Calculated properties

| Compound | System | Functional | Remark | Result |
|---|---|---|---|---|
| H_i in a-In-Ga-Zn-O (In:Ga:Zn = 1:2:1) | electron chemical potential at the CBM, ½H2 as the reservoir | HSE06 (relaxed in HSE06) | a learned potential made the glass; not checked against measurements | site-to-site variation (standard deviation) of ΔHf for the defect with charge +1 0.27 eV; width (standard deviation) of the distribution of formation energies over sites for charge -1 (hydride centers only at -1) 0.37 eV |
| N on O's site in amorphous In-Zn oxide (In:Zn = 1:1) | Fermi level at the conduction band minimum, against ½N2 and ½O2 | DD-PBE0 | a learned potential made the glass; not checked against measurements, and a related check on crystals missed; a single hole may be bound too weakly | site-to-site variation (standard deviation) of ΔHf for the defect with charge 0 0.26 eV |
| amorphous InGaZnO4 with an O vacancy, quenched at a rate of 3 K/ps | electron chemical potential at the CBM, ½O2 as the reservoir | HISS | a learned potential made the glass; not checked against measurements | site-to-site variation (standard deviation) of ΔHf for the defect with charge +2 0.84 eV |
| H_i in a-In-Ga-Zn-O (In:Ga:Zn = 3:2:1) | electron chemical potential at the CBM, ½H2 as the reservoir | r²SCAN | a learned potential made the glass; not checked against measurements | site-to-site variation (standard deviation) of ΔHf for the defect with charge +1 0.22 eV; width (standard deviation) of the distribution of formation energies over sites for charge -1 (hydride centers only at -1) 0.28 eV |
| O vacancy occupied by a single H atom in amorphous In-Sn-Zn-O (In:Sn:Zn = 3:1:2) | Fermi level at the conduction-band minimum, relative to ½O2 and ½H2 | HISS | a learned potential made the glass; not checked against measurements; some of its traps are shallow in r2SCAN, and may ionise in a larger cell | site-to-site variation (standard deviation) of ΔHf for the defect with charge -1 0.83 eV |
| F_i in a-In-Ga-Zn-O (In:Ga:Zn = 4:1:1) | electron chemical potential at the CBM, ½F2 as the reservoir | r²SCAN | a learned potential made the glass; not checked against measurements | site-to-site variation (standard deviation) of ΔHf for the defect with charge -1 0.23 eV |
| H_i in a-In-Ga-Zn-O (In:Ga:Zn = 2:2:1) | electron chemical potential at the CBM, ½H2 as the reservoir | r²SCAN | a learned potential made the glass; not checked against measurements | site-to-site variation (standard deviation) of ΔHf for the defect with charge +1 0.23 eV; width (standard deviation) of the distribution of formation energies over sites for charge -1 (hydride centers only at -1) 0.40 eV |
| fluorine incorporated in place of oxygen in an amorphous oxide of In, Ga and Zn in the atomic ratio 2:3:1 | Fermi level at the conduction-band minimum, relative to ½F2 and ½O2 | HSE06 (relaxed in HSE06) | a learned potential made the glass; not checked against measurements | site-to-site variation (standard deviation) of ΔHf for the defect with charge +1 0.47 eV |